1. clean C54-TiSi2(001), surface Ti atom (bonded to 7 Si, and to N of the adsorbate; 0.1 Å below the adsorbate-free surface's top heavy atom) beside intact adsorbed N2, areal coverage of 0.64 per square nanometer: r2SCAN+rVV10 (remark: the thin slab distorts; the surface is metastable, as it has a lower form; a bond of the surface opens) d_min(Ti–Si) 2.51 angstrom, longest Ti-Si bond distance 3.10 angstrom, interatomic distance of the Ti-N bond (substrate to adsorbate) 2.05 angstrom